First-principles data

[r2SCAN+rVV10] tetragonal ordered Mg₀.₂Hg₀.₈Te (I4̄m2, No. 119): volume = 34.5 Å³/atom
[r2SCAN] tetragonal LiZn₂GaSe₄ (I4̄2m, No. 121): volume = 22.9 Å³/atom